First-principles data

| Crystal | Symmetry | Case | Theory | Remark | Result |
|---|---|---|---|---|---|
| Ga₂Al₃P₂As₃ | Cm | - | PBE+D3 | - | hole mass (harmonic mean over directions) 0.232 m_e |
| Cd3HgS4 | Cm | - | LDA | - | hole mass (harmonic mean over directions) 0.179 m_e |
| Ga₇AlSb₂PAs₅ | Pm | - | r2SCAN | - | hole mass (harmonic mean over directions) 0.130 m_e |
| antimony selenide | Pnma | - | PBE+D3(BJ) | - | hole mass (harmonic mean over directions) 0.422 m_e |
| Cd₂SiGeAs₄ | I4̄ | - | LDA | doubtful: the gap is so narrow that the bands may be inverted | hole mass (harmonic mean over directions) 0.048 m_e |
| BaSrTe₂O₆ | Pm | - | PBEsol | doubtful | hole mass (harmonic mean over directions) 0.658 m_e |
| YInAl₁₀N₁₂ | P1̄ | - | PBEsol | - | hole mass (harmonic mean over directions) 0.592 m_e |
| Sn₃GeSi₄C₈ | R3m | - | PBEsol+D3 | - | hole mass (harmonic mean over directions) 0.449 m_e |
| BiSbSeTe₂ | R3m | sheet, 1L | PBE+D3(BJ) | - | hole mass (harmonic mean over directions) 0.285 m_e |
| Al₆AsP₅ | P31m | - | RPBE | - | hole mass (harmonic mean over directions) 0.419 m_e |
| ZrTiCl₈ | P2 | - | LDA | doubtful | hole mass (harmonic mean over directions) 1.430 m_e |
| Ca₂TiSnO₆ | R3 | - | PBEsol | doubtful | hole mass (harmonic mean over directions) 2.360 m_e |
| Na3LiS6 | Cm | - | PBEsol | doubtful | hole mass (harmonic mean over directions) 1.569 m_e |
| double perovskite Ba₂LiReO₆ | - | - | LDA | doubtful | hole mass (harmonic mean over directions) 2.269 m_e |
| KRb₃Ni₂O₄ | Amm2 | - | PBE | doubtful | hole mass (harmonic mean over directions) 1.786 m_e |
| In3P2As | Imm2 | - | PW91 | doubtful: the gap is so narrow that the bands may be inverted | hole mass (harmonic mean over directions) 0.049 m_e |
| Zn₃CdO₄ | P4̄3m | - | LDA | doubtful: the gap is so narrow that the bands may be inverted | hole mass (harmonic mean over directions) 0.154 m_e |
| HfSSe | C2/m | - | r2SCAN+D3(BJ) | - | hole mass (harmonic mean over directions) 0.316 m_e |
| indium monotelluride | R3m | sheet, layer count 2 | PBE+D3(BJ) | - | hole mass (harmonic mean over directions) 1.342 m_e |
| Cu₂ClBr | Pmc2₁ | - | LDA | - | hole mass (harmonic mean over directions) 0.489 m_e |
| GaAlS₃ | Cc | - | PBEsol | doubtful | hole mass (harmonic mean over directions) 0.895 m_e |
| 2H-MoTe2 | P63/mmc | sheet, 1 layer | LDA | - | hole mass (harmonic mean over directions) 0.701 m_e |
| MgZnSe₂ | P4̄m2 | - | PBEsol | - | hole mass (harmonic mean over directions) 0.341 m_e; highest zone-centre vibration of the computed cell 303.5 cm⁻¹; energy of mixing from ZnSe and MgSe in the F-43m structure 16.23 meV/atom |
| Mg₈S₃O₅ | C2 | - | r2SCAN | doubtful | hole mass (harmonic mean over directions) 1.016 m_e |
| antimony phosphate | P2₁/m | sheet, layer count 2 | PBE+D3(BJ) | doubtful | hole mass (harmonic mean over directions) 1.563 m_e |
| SiGe5N8 | I-4 | - | PBE | doubtful | hole mass (harmonic mean over directions) 1.495 m_e |
| Al2SnO5 | Cmcm | - | PBEsol | doubtful | hole mass (harmonic mean over directions) 1.602 m_e |
| thorium triselenide | P2₁/m | - | r2SCAN+D3(BJ) | doubtful | hole mass (harmonic mean over directions) 1.292 m_e |
| MoSTe | R3m | - | r2SCAN+D3(BJ) | - | hole mass (harmonic mean over directions) 0.895 m_e |
| 1T-HfS2 | P-3m1 | sheet, 3 layers | LDA | - | hole mass (harmonic mean over directions) 0.245 m_e |
| Al₆As₃Sb₂P | Cm | - | PBEsol | - | hole mass (harmonic mean over directions) 0.235 m_e; shear modulus (Hill average) 35.95 GPa; Young's modulus (Hill average) 91.44 GPa; highest zone-centre vibration of the computed cell 418.1 cm⁻¹; energy of mixing from Al2AsSb and Al2AsP in the R3m structure -0.704 meV/atom |
| Li2CO3 | P21/m | - | PBEsol | doubtful | hole mass (harmonic mean over directions) 6.187 m_e |